Computed values

With r2SCAN+D3(BJ), we obtain for SnBr₄ (space group P-43m) (remark: without LO-TO splitting) an ω_max(Γ) of 265 cm⁻¹.
Calculations on B₂NAs (space group R3m) with PET-OMat-S (machine-learned potential) (remark: without LO-TO splitting) yield an ω_max(Γ) of 1065 cm⁻¹.
Calculations on Sc₂Ni₂Si (space group Immm) (-2.25% biaxial strain parallel to (001)) with r2SCAN meta-GGA (remark: without LO-TO splitting) yield an ω_max(Γ) of 429 cm⁻¹.
Calculations on InGa₃PBi₃ (space group Amm2) with DFT (PBEsol) (remark: without LO-TO splitting) yield an ω_max(Γ) of 273 cm⁻¹.
Calculations on IrCu₃Al₂ (space group Cmmm) with HSE06 hybrid DFT (remark: without LO-TO splitting) yield an ω_max(Γ) of 343 cm⁻¹.
With optB88-vdW, we obtain for Au₂Cd₃ (space group P-3m1) (remark: without LO-TO splitting) an ω_max(Γ) of 157 cm⁻¹.
Calculations on GaNbO₄ (space group F-43m) with HSE06 hybrid DFT (remark: without LO-TO splitting) yield an ω_max(Γ) of 1049 cm⁻¹.
Calculations on Ca₄P₂ClBr (space group P2/m) with r2SCAN meta-GGA (remark: without LO-TO splitting) yield an ω_max(Γ) of 305 cm⁻¹.